1. AlN(0001), with OH on three in four of the top Al atoms and H2O on the rest, N atom (in NH4, which has no bond to the surface; bonded to 4 H; donating 3 H bonds to O) of reacted NH3 (turned into NH4 (with H from the slab, with no bond to the surface)), coverage 1.00 per nm²: r2SCAN ΔSCF on r2SCAN+rVV10 geometries (remark: its lab check passed, but had no case like this; the slab has an unscreened polarization field; the surface is metastable, as it has a lower form; other products may be lower) final-state (screening) contribution to the N 1s binding energy shift from the substrate line 1.94 eV